* Ti(N(CH3)2)2 adsorbed on Si-terminated C54-TiSi2(111): optB88-vdW//rev-vdW-DF2 (remark: the same calculation in rev-vdW-DF2 missed its lab check) formation energy (reference phases: Ti(s), CH4(g), NH3(g), H2(g)) 1.10 eV
* the aqueous cleavage of the Si-O bond of Si(OSiH3)(OH)F-OSiH3 (a cluster model of SiO2) by OH⁻, 3 further explicit waters, etchant at 1 mol/L, an alternative to the lowest path found, associative path: LC-ωPBE-D3(BJ)/SMD//B3LYP-D4 (remark: this method missed its lab check) largest free energy barrier at 25 °C measured from the reactants or any preceding minimum 65.9 kJ/mol
* uncovered (111) face of iridium, Br atom (bonded to 2 Ir of the surface; one of 2 alike) of reacted SiBr4 (split into Br2Si (on Ir) and 2 × Br (on Ir)), adsorbate coverage of 0.98 per nm²: PBEsol ΔSCF on r2SCAN+rVV10 geometries (remark: not checked against measurements; other products may be lower) Br 3d5/2 binding energy shift relative to Br bonded to Si in gas-phase SiBr4 (work function of the adsorbate-free surface added) -2.18 eV
* gaseous cyclo[CH2CH2CH2CHCH], 10 Pa in a N2 background of 100 Pa: unimolecular rate theory on ωB97M(2)//PBE0-D3(BJ) (remark: the same calculation in ωB97M-V missed its lab check on main-group rates; faster routes may be missing) log10 k_uni (k_uni in s⁻¹, summed over all one-step decomposition channels) at 100 °C -22.0, log10 k_uni (k_uni in s⁻¹, summed over all one-step decomposition channels) at 200 °C -14.7, log10 k_uni (k_uni in s⁻¹, summed over all one-step decomposition channels) at 300 °C -9.9, log10 k_uni (k_uni in s⁻¹, summed over all one-step decomposition channels) at 400 °C -6.5, T_dec (total one-step unimolecular decomposition rate = 0.01 s⁻¹) 600 °C
* gas-phase reaction Si3H8 → Si(SiH3)2 + H2: transition-state theory on PBE0-D3(BJ) (remark: not checked against measurements; the saddle lies below the separated products) log10 of the high-pressure-limit rate constant in s⁻¹ at 200 °C -8.9, log10 of the high-pressure-limit rate constant in s⁻¹ at 300 °C -4.3, log10 of the high-pressure-limit rate constant in s⁻¹ at 400 °C -1.4
* rhombohedral LAO, O monovacancy, energetically preferred configuration in each charge state: DD-r2SCAN (remark: rough, as the host's stress is far from linear; not checked against measurements) lowest diagonal component of the elastic dipole tensor in its principal axes, for charge state +2 and a Fermi level at the valence band edge (positive if it swells the crystal) -1.2 eV, middle of the three eigenvalues of the elastic dipole P, charge state q = +2, Fermi level pinned at the VBM, P > 0 for expansion -0.2 eV, P_max(q = +2, EF = E_VBM), largest eigenvalue of the elastic dipole tensor (positive = expansion) 2.0 eV
* L12 Ag3In, relaxed using the r2SCAN functional: r2SCAN with spin–orbit coupling specific Sharvin conductance, (001) plane 0.785 ×10¹⁵ S/m², specific Sharvin conductance, (110) plane 0.838 ×10¹⁵ S/m², specific Sharvin conductance, (111) plane 0.823 ×10¹⁵ S/m²
* HZO in Pc, La incorporated on the Zr sublattice, polar orthorhombic phase, Hf and Zr in alternate (001) planes, charge +2, spin 3/2, about C1 symmetry, nucleus: O with 1 Hf at 2.09 Å, 1 O at 2.09 Å, 1 Zr at 2.14 Å and 1 La at 2.32 Å, 5.2 Å from the atom with the most spin: r2SCAN on HSE06 geometries (remark: a lower, rearranged state exists; the ground state is unsure; the defect's images may have set the spin's place) CQ(¹⁷O) -8.06 MHz, Voronoi spin population of the atom 0.495 electrons
* wet-etch step in which aqueous H3O⁺ cleaves the Si-Si bond of the Si cluster model Si(SiH3)(OH)2-SiH3 by acid hydrolysis, extra explicit waters: 3, etchant: 1 M, mechanism: associative, path: alternative to the lowest found: ωB97M-V/SMD//B3LYP-D4 (remark: this method missed its lab check; probably too high, as the hydronium must stay beside the bond) largest free energy barrier at 25 °C measured from the reactants or any preceding minimum 146.2 kJ/mol
* TiO2 (anatase, 8 f.u.) with Ba on 1 of the Ti sites and F on 2 of the O sites, energetically most favorable arrangement found, stress-free (P-42m), referred to the ideal anatase cell with a ≤ b: PBEsol on r2SCAN+rVV10 geometries (remark: not checked against measurements) mean Born effective charge Z*aa of O -2.96 e, average Born effective charge of O along the b axis -2.96 e, average Born effective charge of O along the c axis -2.91 e, mean Born effective charge Z*aa of F -2.18 e, average Born effective charge of F along the b axis -2.18 e, average Born effective charge of F along the c axis -0.92 e
* gas-phase dissociation Hdmpd → CH3CCHC(CH2)CH3 + CH3, parent molecule: 2,4-dimethyl-1,3-pentadiene: CCSD(T)//ωB97X-D3(BJ) (remark: not checked against measurements) bond dissociation energy at 0 K 4.07 eV
* β-Si3N4(0001) (NH2: 6.0 nm⁻², NH: 6.0 nm⁻²), etch step (*N)2(*NH)Si(SH) + HF(g) → (*N)2(*NH)SiF + H2S(g) (HF replacing SH), cell area 1.50 nm²: transition-state theory on r2SCAN+rVV10 (remark: this method missed its lab check on barriers) log₁₀ of the barrier-crossing rate (s⁻¹ per free site) from the gas phase at 25 °C and 1 Torr -20.0, log₁₀ of the barrier-crossing rate (s⁻¹ per free site) from the gas phase at 250 °C and 1 Torr -10.3, log₁₀ of the barrier-crossing rate (s⁻¹ per free site) from the gas phase at 600 °C and 1 Torr -5.1, log₁₀[k(25 °C)/s⁻¹] for reaction from the adsorbed complex -18.4, log₁₀[k(250 °C)/s⁻¹] for reaction from the adsorbed complex -5.3, log₁₀[k(600 °C)/s⁻¹] for reaction from the adsorbed complex 1.6